Computed values

Q: What does DFT (PBE) give for a sheet of HfSeTe (+6% biaxial strain in its plane) (remark: doubtful: the result may owe much to the strain of another method's geometry)?
A: The computed energy band gap is 0.45 eV.

Q: What does RPBE give for Al2PBi (R3m)?
A: The computed energy band gap is 0.00 eV.